According to r2SCAN, an O atom (bonded to 1 In, 1 Ga and 1 Zn; 3.68 Å from the defect) at interstitial H (charge +1; as a hydroxyl; nearest metals Ga at 2.5 Å, In at 2.7 Å, In at 2.9 Å, Zn at 3.1 Å and Ga at 3.1 Å) in amorphous oxide with a metal composition of In:Ga:Zn = 2:3:1 (remark: such values missed their lab check; a learned potential made the glass) has a NQCC C_Q for ¹⁷O of 4.81 MHz and an electric field gradient asymmetry parameter of 0.44.
According to HSE06-D3(BJ) on r²SCAN+rVV10 geometries, double-layer WSSe with AbA BcB stacking order and S-terminated outer surfaces (planes S, W, Se, Se, W, S) (biaxial strain ε = -4%, site order: bottom to top, uppercase = anion) (remark: not checked against measurements) has an electrostatic potential jump from the vacuum below to the vacuum above of -20.3 mV.
According to r²SCAN ΔSCF, an O atom (neighbours Ga at 1.81 Å (which has 4 O), Ga at 1.89 Å (5 O), Ga at 1.94 Å (5 O)) in glassy Ga₂O₃ (defect-free, melt-quenched sample 5) (remark: not checked against measurements; a learned potential made the glass) has an O 1s chemical shift in binding energy, referenced to the average of all O sites in the defect-free film of -0.71 eV.
At the B3LYP-D4/C-PCM with 12 explicit outer waters level, aqueous [B(C2H3O2)2(OH)(H2O)] (tetrahedral, singlet, ligand bound by 2 carboxyl O; ligand, in any protonation state: acetate) shows a mean length of the B–O bonds to the ligand's carboxyl donors of 1.484 Å, an average boron–hydroxide bond distance of 1.434 Å, a ⟨r(B–OH2)⟩ of 1.501 Å, a hydrogen-bond number NHB (donor: solute, acceptor: outer waters) of 2 and a number of H-bonds accepted from outer-shell waters of 4.
At the HISS level, W substituting for Al (W_Al) in aluminum nitride (spin-polarized, total moment 0 μB at charge state +3 and 1 μB at charge state +2) (remark: this method missed its lab check) shows a (+3/+2) CTL above the VBM of 1.94 eV and a (+3/+2) CTL below the CBM of 4.68 eV.
At the harmonic transition-state theory on r²SCAN+rVV10//rev-vdW-DF2 level, the reaction H2* → 2 H* on Rh(211) precovered with 2.2 hfac per nm² (1.78 nm² cell, hfac: hexafluoroacetylacetonate) (remark: the same calculation in rev-vdW-DF2 missed its lab check on clean surfaces' barriers; it may split as it lands; the search may have missed a lower arrangement of the layer; the slab's lower magnetic state isn't used) shows a lg(k_fwd/s⁻¹) at 200 °C of 13.0, a lg(k_fwd/s⁻¹) at 300 °C of 13.1 and a lg(k_fwd/s⁻¹) at 400 °C of 13.1.
According to r2SCAN, the 11 O atoms (those within 4 Å of the defect) at an O vacancy holding one H (charge -1; as H on metal; the missing O was bonded to 1 Ga and 3 Zn; nearest metals Zn at 1.8 Å, Zn at 1.9 Å, Ga at 2.3 Å, Zn at 2.4 Å and Zn at 3.3 Å) in amorphous Ga-Zn oxide (Ga:Zn = 1:2) (remark: not checked against measurements; a learned potential made the glass; metals trap two of the electrons, and in HSE06 such forms are almost never as stable as charge +1; includes a lasting rearrangement of the glass; without the cell's charged background, about 0.2 eV higher per unit of positive charge) has an average initial-state O 1s core-level binding energy shift relative to the same atoms in the defect-free structure of 0.05 eV.
According to LDA, wz-ZnO with a cation-site Ca concentration of 25% ((0001) film, biaxial strain ε = -2%, one quasi-random cation arrangement in a Zn₃₆Ca₁₂O₄₈ cell) (remark: the same calculation in r2SCAN+rVV10 missed its lab check) has an in-plane optical dielectric constant (perpendicular to c) of 4.30 and an out-of-plane optical dielectric constant (parallel to c) of 4.39.
At the r²SCAN+rVV10 level, the band of the antisymmetric deformation of SiH3 bonded to Si (2 modes per cell) at the reacting site after the step Si2H6(g) → SiH3* + SiH3* (at the two atoms of one dimer (bare Si and bare C)) on otherwise hydrogen-saturated 2×1 silicon (001) surface (2.4 nm² supercell) (remark: the product may have lower forms) shows a minimum harmonic wavenumber among the band's modes of 927 cm^-1 and a position of the band's highest-lying mode in the harmonic approximation of 936 cm^-1.
According to RPBE, Th diffusion along the coincidence interface of Ir(111) with N-terminated WC-type TaN(0001) (matched at 16:13 surface cells, rotated by 13.9°, TaN strained by 2.7% and 2.7%) (remark: the same calculation in r2SCAN missed its lab check; an idealized interface) has an activation enthalpy of diffusion in the [12̄1] direction, including any defect formation enthalpy of 3.91 eV.
At the optB86b-vdW on r²SCAN geometries level, Sb on B's site in TaB2 [P6/mmm] (remark: not checked against measurements) shows a defect formation energy of dissolved Sb, chemical potentials fixed by bulk Sb and bulk B of 10.29 eV.
At the PBEsol level, the band of the symmetric C-H stretch of CH2 bonded to two C (one mode per cell) at the reacting site before the step O-H* + O-Ru(EtCp)* → (O)2Ru* + EtCpH (earlier: Ru(EtCp)(dmpd) binds at O-H and loses dmpd as Hdmpd; dmpd = 2,4-dimethylpentadienyl) on a-SiO₂ with 4.1 surface OH sites per nm² (1.5 nm² supercell) (remark: not checked against measurements; one small patch, and a learned potential made the glass) shows an infrared intensity per cell for polarization perpendicular to the surface of 6.4 km/mol.
At the r2SCAN level, an O atom (bonded to 1 In, 2 Ga and 1 Zn; 3.29 Å from the defect) at an O vacancy holding one H (charge +1; as H on metal; the missing O was bonded to 2 In, 1 Ga and 1 Zn; nearest metals In at 2.0 Å, In at 2.1 Å, Ga at 2.7 Å, Zn at 2.9 Å and Zn at 3.0 Å) in amorphous oxide with a metal composition of In:Ga:Zn = 3:2:1 (remark: such values missed their lab check; a learned potential made the glass) shows a NQCC C_Q for ¹⁷O of 1.78 MHz and an electric field gradient asymmetry parameter of 0.33.
According to binary-encounter-Bethe (BEB) theory on Hartree-Fock orbitals with an ωB97M-V threshold, gaseous CoI (name: cobalt monoiodide) (remark: not checked against measurements) has a Maxwell-averaged electron ionisation rate coefficient ⟨σv⟩ at Te = 2 eV of 7.7e-16 m³/s.
At the r²SCAN+rVV10 level, GaN(0001), with NH2 on three in four of the top Ga atoms and NH3 on the rest, after adsorbing 7.6 HCl per nm² (1.05 nm² cell) (remark: a rebuilt layer, which a real surface needn't reach; the polar slab has an unscreened field) shows an average Bader charge before modification on lifted surface N bonded to 2 added H of -1.31 e and an average Bader atomic charge after the modification, for lifted surface N bonded to 2 of the added H of -1.11 e.
At the PBE0-D3(BJ)//ωB97X-D3(BJ) level, the gas-phase ligand exchange Co(Me-amd)2 + AlCl3 → Co(Me-amd)Cl + Al(Me-amd)Cl2 (Me-amd: N,N'-dimethylacetamidinate) (remark: not checked against measurements) shows an enthalpy of reaction at 298 K of -109.0 kJ/mol.